Simulation summary

When Cs2LiSb (Cmcm) is calculated with PBE0, the calculated band-gap energy is 2.12 eV.
When Y3Ge2Si2 (C2/m) is calculated with HSEsol, the calculated band-gap energy is 0.00 eV.